formula  space group  functional  theoretical band-gap energy [eV]
Ba₂CuRuO₆  I4/mmm, tetragonal  r2SCAN  0.00
AgAsO₃  C2/m, monoclinic  HSE06  2.37
LiBaP  P63/mmc  PBE  1.04
Cs₃Al₂H₅  Amm2, orthorhombic  HSE06  1.26
Ba4Bi2O  I4/mmm  HSE06  1.08
K₃Ba₃Bi₂Sb  Imm2, orthorhombic  HSE06  1.39
Li₂BeCl₄  Pnma, orthorhombic  r2SCAN0  9.05
RbBrCl2  Cccm  HSE06  2.81